fluorinated α-Al2O3 (0001) surface with an F coverage of 10.2 nm⁻², ligand transfer F* + In(CH3)3 → CH3* + InF(CH3)2, which hands CH3 to a top Al atom (originally bonded to 2 O and 2 F), 1.37 nm² cell by HSE06-D3(BJ)//r2SCAN+rVV10 (remark: not checked against measurements; the starting site has a lower form) => ΔE_ads before reaction (negative if bound) -1.34 eV, ΔE_rxn (separated reactants → separated products) 0.35 eV, reaction energy from the separated reactants to the adsorbed products, before desorption -1.43 eV, desorption energy of the product molecule 1.79 eV
Al(CH3O)(CH3)* → Al(CH3)* + CH3O* on D0₂₃ ZrAl3(110) (Al-terminated) by RPBE//rev-vdW-DF2 (remark: this method puts whole depositions too far uphill) => reaction energy with each species adsorbed separately 0.11 eV
the reaction HCHO* → HCO* + H* on Mo(110) precovered with 2.3 acac per nm², 1.75 nm² cell, acac: acetylacetonate by RPBE//rev-vdW-DF2 (remark: the layer rearranges into a higher form than its reference, and a lower one may exist; the layer has a lower arrangement that the search missed) => E_TS − E(separately adsorbed products) 0.59 eV
monoclinic ZrO2 (P2_1/c, monoclinic), Ti on the Zr site (TiZr), charge -1, spin 1/2, about C1 symmetry, nucleus: Zr with 7 O at 2.08 to 2.27 Å, 3.45 Å from the atom with the most spin by hybrid DFT (HSE06) (remark: hardly checked against measurements for such a metal; the isotropic part is numerically unsure by about 3 MHz; the isotropic part lacks core polarization) => ⁹¹Zr isotropic hyperfine coupling constant -2.91 MHz
Al1 Lu1 Si1 (Cmcm, orthorhombic) by DFT (r2SCAN) (remark: not checked against measurements) => dimensionless electron–phonon coupling λ_el-ph 0.271, transport e-ph coupling strength in the a direction, λ_tr,a 0.281, λ_tr (∥ b) 0.273, λ_tr,c 0.257, logarithmic mean phonon energy, ω_log 21.1 meV
am-HfO2 with a surface F concentration of 6.7 at./nm², surface Hf atom (bonded to 5 O and F, and to Ru of the adsorbate; 3.3 Å below the adsorbate-free surface's top heavy atom) beside intact adsorbed RuCp2, coverage 0.84 per nm² by r2SCAN ΔSCF on r2SCAN+rVV10 geometries (remark: its lab check passed, but had no case like this; one small patch, and a learned potential made the glass; the surface is metastable, as it has a lower form; less sure for a transition metal in a compound) => ΔBE(Hf 4f7/2) vs. the substrate peak 0.69 eV, Hf 4f7/2 XPS shift due to initial-state effects, measured from the substrate's own peak 0.78 eV, final-state (screening) contribution to the Hf 4f7/2 binding energy shift from the substrate line -0.09 eV
AbbA BaaB stacking of GaSe-type Ga2SeTe (Se-Ga-Ga-Te from the bottom) on GaSe-type Ga2SeTe (Te-Ga-Ga-Se from the bottom), sites lettered from the bottom, anions in capitals by rev-vdW-DF2 (remark: not checked against measurements) => rigid-layer shear mode frequency 11.8 1/cm, interlayer breathing frequency ω_LB in the rigid-layer model 23.6 1/cm
amorphous phase of In-Ga-Zn-O with 10:1:1 cation stoichiometry, O atom (bonded to 3 In and 1 Zn; 3.73 Å from the defect) at interstitial H (charge +1; as a hydroxyl; nearest metals In at 2.6 Å, In at 2.6 Å, Zn at 2.7 Å, In at 2.8 Å and In at 3.3 Å) by LAK on r2SCAN geometries (remark: such values missed their lab check; a learned potential made the glass) => ¹⁷O quadrupole coupling constant (C_Q) 2.05 MHz